[a collision-limit estimate on CCSD(T)//PBE0-D3(BJ)] gas-phase reaction Sc(SiH3)Cl2 → ScCl2 + SiH3 (remark: not checked against measurements): log10 of an upper bound on the high-pressure rate constant in s⁻¹ (200 °C) = -8.9, log10 of an upper bound on the high-pressure rate constant in s⁻¹ (300 °C) = -4.3, log10 of an upper bound on the high-pressure rate constant in s⁻¹ (400 °C) = -1.2
[a collision-limit estimate on CCSD(T)//PBE0-D3(BJ)] gas-phase reaction Ru(C6H6)(chd) → Ru(chd) + C6H6, chd: 1,3-cyclohexadiene (remark: not checked against measurements): log10 of an upper bound on the high-pressure rate constant in s⁻¹ (200 °C) = -17.6, log10 of an upper bound on the high-pressure rate constant in s⁻¹ (300 °C) = -11.3, log10 of an upper bound on the high-pressure rate constant in s⁻¹ (400 °C) = -6.8
[a collision-limit estimate on CCSD(T)//PBE0-D3(BJ)] the gas-phase reaction [ZnMe(NEt2)]2 → 2 ZnMe(NEt2) (remark: not checked against measurements): log10 of an upper bound on the high-pressure rate constant in s⁻¹ (200 °C) = 3.9, log10 of an upper bound on the high-pressure rate constant in s⁻¹ (300 °C) = 6.6, log10 of an upper bound on the high-pressure rate constant in s⁻¹ (400 °C) = 8.5
[a collision-limit estimate on r2SCAN-D4//PBE0-D3(BJ)] gas-phase reaction MoF3 → MoF2 + F (remark: not checked against measurements): log10 of an upper bound on the high-pressure rate constant in s⁻¹ (200 °C) = -41.4, log10 of an upper bound on the high-pressure rate constant in s⁻¹ (300 °C) = -31.2, log10 of an upper bound on the high-pressure rate constant in s⁻¹ (400 °C) = -24.0
[a collision-limit estimate on ωB97M-V//PBE0-D3(BJ)] gas-phase reaction AlH3(NH3) → AlH3 + NH3 (remark: not checked against measurements): log10 of an upper bound on the high-pressure rate constant in s⁻¹ (200 °C) = 4.4, log10 of an upper bound on the high-pressure rate constant in s⁻¹ (300 °C) = 6.5, log10 of an upper bound on the high-pressure rate constant in s⁻¹ (400 °C) = 8.0
[a collision-limit estimate on CCSD(T)//PBE0-D3(BJ)] gas-phase reaction MoF5(hmds) → MoF5 + hmds, hmds: bis(trimethylsilyl)amido (remark: not checked against measurements): log10 of an upper bound on the high-pressure rate constant in s⁻¹ (200 °C) = -6.8, log10 of an upper bound on the high-pressure rate constant in s⁻¹ (300 °C) = -1.8, log10 of an upper bound on the high-pressure rate constant in s⁻¹ (400 °C) = 1.7
[a collision-limit estimate on ωB97M-V//PBE0-D3(BJ)] gas-phase reaction Hf(OMe)4(PMe3) → Hf(OMe)4 + PMe3 (remark: not checked against measurements; at the collision or kT/h limit): log10 of an upper bound on the high-pressure rate constant in s⁻¹ (300 °C) = 13.1
[a collision-limit estimate on CCSD(T)//PBE0-D3(BJ)] gas-phase reaction ZnMe → Zn + Me (remark: not checked against measurements): log10 of an upper bound on the high-pressure rate constant in s⁻¹ (200 °C) = 7.8, log10 of an upper bound on the high-pressure rate constant in s⁻¹ (300 °C) = 9.1, log10 of an upper bound on the high-pressure rate constant in s⁻¹ (400 °C) = 10.1
[a collision-limit estimate on r2SCAN-D4//PBE0-D3(BJ)] gas-phase reaction LaCp2F → LaCp2 + F (remark: not checked against measurements): log10 of an upper bound on the high-pressure rate constant in s⁻¹ (200 °C) = -55.7, log10 of an upper bound on the high-pressure rate constant in s⁻¹ (300 °C) = -43.3, log10 of an upper bound on the high-pressure rate constant in s⁻¹ (400 °C) = -34.5
[a collision-limit estimate on CCSD(T)//PBE0-D3(BJ)] gas-phase reaction ScCp2(NHMe) → ScCp2 + NHMe (remark: not checked against measurements): log10 of an upper bound on the high-pressure rate constant in s⁻¹ (200 °C) = -21.2, log10 of an upper bound on the high-pressure rate constant in s⁻¹ (300 °C) = -14.0, log10 of an upper bound on the high-pressure rate constant in s⁻¹ (400 °C) = -9.0
[a collision-limit estimate on PBE0-D3(BJ)] the gas-phase reaction AlH2Me → AlHMe + H (remark: not checked against measurements): log10 of an upper bound on the high-pressure rate constant in s⁻¹ (200 °C) = -19.8, log10 of an upper bound on the high-pressure rate constant in s⁻¹ (300 °C) = -13.3, log10 of an upper bound on the high-pressure rate constant in s⁻¹ (400 °C) = -8.8
[a collision-limit estimate on ωB97M(2)//PBE0-D3(BJ)] gas-phase reaction Si(NMe2)3(Me-amd) → Si(NMe2)2(Me-amd) + NMe2, Me-amd: N,N'-dimethylacetamidinato (remark: not checked against measurements): log10 of an upper bound on the high-pressure rate constant in s⁻¹ (200 °C) = -19.7, log10 of an upper bound on the high-pressure rate constant in s⁻¹ (300 °C) = -12.7, log10 of an upper bound on the high-pressure rate constant in s⁻¹ (400 °C) = -7.8
[a collision-limit estimate on PBE0-D3(BJ)] the gas-phase reaction TiF4(py) → TiF4 + pyridine, py: pyridine (remark: not checked against measurements): log10 of an upper bound on the high-pressure rate constant in s⁻¹ (200 °C) = 8.8, log10 of an upper bound on the high-pressure rate constant in s⁻¹ (300 °C) = 10.4, log10 of an upper bound on the high-pressure rate constant in s⁻¹ (400 °C) = 11.4
[a collision-limit estimate on ωB97M(2)//PBE0-D3(BJ)] the gas-phase reaction B(tBu)Cl2 → BCl2 + tBu (remark: not checked against measurements): log10 of an upper bound on the high-pressure rate constant in s⁻¹ (200 °C) = -25.6, log10 of an upper bound on the high-pressure rate constant in s⁻¹ (300 °C) = -17.7, log10 of an upper bound on the high-pressure rate constant in s⁻¹ (400 °C) = -12.2
[a collision-limit estimate on r2SCAN-D4//PBE0-D3(BJ)] gas-phase reaction TaCl4(OSiMe3) → TaCl4 + OSiMe3 (remark: not checked against measurements): log10 of an upper bound on the high-pressure rate constant in s⁻¹ (200 °C) = -30.8, log10 of an upper bound on the high-pressure rate constant in s⁻¹ (300 °C) = -22.0, log10 of an upper bound on the high-pressure rate constant in s⁻¹ (400 °C) = -15.8
[a collision-limit estimate on ωB97M(2)//PBE0-D3(BJ)] gas-phase reaction MoF4 → MoF3 + F (remark: not checked against measurements): log10 of an upper bound on the high-pressure rate constant in s⁻¹ (200 °C) = -31.5, log10 of an upper bound on the high-pressure rate constant in s⁻¹ (300 °C) = -23.0, log10 of an upper bound on the high-pressure rate constant in s⁻¹ (400 °C) = -17.1
[a collision-limit estimate on CCSD(T)//PBE0-D3(BJ)] gas-phase reaction Sn(GeH3)Cl3 → SnCl3 + GeH3 (remark: not checked against measurements): log10 of an upper bound on the high-pressure rate constant in s⁻¹ (200 °C) = -10.6, log10 of an upper bound on the high-pressure rate constant in s⁻¹ (300 °C) = -5.5, log10 of an upper bound on the high-pressure rate constant in s⁻¹ (400 °C) = -2.0
[a collision-limit estimate on PBE0-D3(BJ)] gas-phase reaction [LaEt3]2 → 2 LaEt3 (remark: not checked against measurements): log10 of an upper bound on the high-pressure rate constant in s⁻¹ (200 °C) = -1.0, log10 of an upper bound on the high-pressure rate constant in s⁻¹ (300 °C) = 2.4, log10 of an upper bound on the high-pressure rate constant in s⁻¹ (400 °C) = 4.8
[a collision-limit estimate on r2SCAN-D4//PBE0-D3(BJ)] gas-phase reaction Si(NMe2)3(OMe) → Si(NMe2)2(OMe) + NMe2 (remark: not checked against measurements): log10 of an upper bound on the high-pressure rate constant in s⁻¹ (200 °C) = -21.1, log10 of an upper bound on the high-pressure rate constant in s⁻¹ (300 °C) = -13.9, log10 of an upper bound on the high-pressure rate constant in s⁻¹ (400 °C) = -8.8
[a collision-limit estimate on ωB97M-V//PBE0-D3(BJ)] gas-phase reaction GaH2I → GaH2 + I (remark: not checked against measurements): log10 of an upper bound on the high-pressure rate constant in s⁻¹ (200 °C) = -17.7, log10 of an upper bound on the high-pressure rate constant in s⁻¹ (300 °C) = -11.8, log10 of an upper bound on the high-pressure rate constant in s⁻¹ (400 °C) = -7.7
[a collision-limit estimate on PBE0-D3(BJ)] gas-phase reaction Cu(mmp)2 → Cu(mmp) + mmp, mmp: 1-methoxy-2-methyl-2-propoxo (remark: not checked against measurements): log10 of an upper bound on the high-pressure rate constant in s⁻¹ (200 °C) = -14.2, log10 of an upper bound on the high-pressure rate constant in s⁻¹ (300 °C) = -7.9, log10 of an upper bound on the high-pressure rate constant in s⁻¹ (400 °C) = -3.6
[a collision-limit estimate on CCSD(T)//PBE0-D3(BJ)] the gas-phase reaction Ti(vinyl)(OMe)3 → Ti(OMe)3 + vinyl (remark: not checked against measurements): log10 of an upper bound on the high-pressure rate constant in s⁻¹ (200 °C) = -10.0, log10 of an upper bound on the high-pressure rate constant in s⁻¹ (300 °C) = -4.7, log10 of an upper bound on the high-pressure rate constant in s⁻¹ (400 °C) = -0.9
[a collision-limit estimate on ωB97M-V//PBE0-D3(BJ)] the gas-phase reaction TaF4Br → TaF3Br + F (remark: not checked against measurements): log10 of an upper bound on the high-pressure rate constant in s⁻¹ (200 °C) = -43.9, log10 of an upper bound on the high-pressure rate constant in s⁻¹ (300 °C) = -33.1, log10 of an upper bound on the high-pressure rate constant in s⁻¹ (400 °C) = -25.5
[a collision-limit estimate on PBE0-D3(BJ)] gas-phase reaction [Lu(OtBu)3]2 → 2 Lu(OtBu)3 (remark: not checked against measurements): log10 of an upper bound on the high-pressure rate constant in s⁻¹ (200 °C) = -12.1, log10 of an upper bound on the high-pressure rate constant in s⁻¹ (300 °C) = -5.8, log10 of an upper bound on the high-pressure rate constant in s⁻¹ (400 °C) = -1.4